Computed values

low-density amorphous InGaZnO₄ (5.24 g/cm³), O atom (bonded to 2 In and 1 Ga at 1.83 to 2.13 Å), defect-free, quenched sample 4 by r²SCAN with semicore states (remark: such values missed their lab check; a learned potential made the glass) => electric quadrupole coupling constant C_Q of the O-17 nucleus 5.13 MHz